{"formula": "W2V", "sg": "#139", "xc": "r2SCAN+SOC", "computed VBM–CBM gap [eV]": 0.00}